DFT results

Compound, Case, Method, Result
second transition state in the aqueous oxidation of the Si-H bond of Si(SiH3)F2-H (a cluster model of silicon) by H2O2 with NH3, "3 further explicit waters, etchant at 1 mol/L, its parts already together, multistep oxidation; at this point: H-O forms, Si-H breaks, O-O breaks and H transfer", B3LYP-D4/C-PCM, Si–H_LG distance (LG: leaving group) 1.611 Å; modulus of the imaginary frequency ω_i 672 cm⁻¹
second transition state in the aqueous cleavage of the Si-H bond of Si-H on the dimer of a nine-atom cage cut from Si(100) and capped with H (a cluster model of silicon) by OH⁻ with N(CH3)4⁺, "3 further explicit waters, etchant at 1 mol/L, its parts already together, associative path; at this point: Si-H breaks and H transfer", B3LYP-D4/C-PCM, Si–H_LG distance (LG: leaving group) 2.119 Å; modulus of the imaginary frequency ω_i 1259 cm⁻¹
intermediate in the aqueous oxidation of the Si-H bond of Si-H on the dimer of a nine-atom cage cut from Si(100) and capped with H (a cluster model of silicon) by ClO⁻, "3 further explicit waters, etchant at 1 mol/L, multistep oxidation; at this point: adduct", B3LYP-D4/C-PCM, Si–H_LG distance (LG: leaving group) 1.496 Å; silicon–oxygen distance in the new bond 1.922 Å; ∠(new ligand–central atom–leaving group) 89 deg
fourth transition state in the aqueous cleavage of the Si-H bond of SiF3-H by NH2O⁻, "3 further explicit waters, etchant at 1 mol/L, associative path; at this point: Si-H breaks and H transfer", B3LYP-D4/C-PCM, Si–H_LG distance (LG: leaving group) 1.761 Å; modulus of the imaginary frequency ω_i 795 cm⁻¹
the transition state of the gas-phase abstraction SiH2I2 + CF3 → SiHI2 + CHF3, doublet path, ωB97X-D3(BJ), distance between the Si and H atoms of the bond being broken 1.58 Å; Mayer bond order for the Si-H bond being cleaved 0.71; length of the forming C–H bond 1.63 Å; Mayer bond index for the forming C-H bond 0.27
the first intermediate in the aqueous cleavage of the Si-H bond of SiH2(GeH3)-H (a cluster model of SiGe) by OH⁻ with N(CH3)4⁺, "3 further explicit waters, etchant at 1 mol/L, its parts already together, associative path; at this point: adduct", B3LYP-D4/C-PCM, Si–H_LG distance (LG: leaving group) 1.482 Å; silicon–oxygen distance in the new bond 1.767 Å; ∠(new ligand–central atom–leaving group) 100 deg
gas-phase oxidative-addition TS for Rh(CH2CHCH2)(CO)2 + SiHCl3 → RhH(CH2CHCH2)(SiCl3)(CO)2, singlet PES, ωB97X-D3(BJ), distance between the Si and H atoms of the bond being broken 1.50 Å; Mayer bond order for the Si-H bond being cleaved 0.78; length of the forming Rh–Si bond 2.84 Å; Mayer bond index for the forming Rh-Si bond 0.24; length of the forming Rh–H bond 1.89 Å; Mayer bond index for the forming Rh-H bond 0.18
intermediate in the aqueous oxidation of the Si-H bond of Si(SiH3)2F-H (a cluster model of silicon) by H2O2 with NH3, "3 further explicit waters, etchant at 1 mol/L, its parts already together, multistep oxidation; at this point: adduct", B3LYP-D4/C-PCM, Si–H_LG distance (LG: leaving group) 1.490 Å; silicon–oxygen distance in the new bond 1.885 Å; ∠(new ligand–central atom–leaving group) 89 deg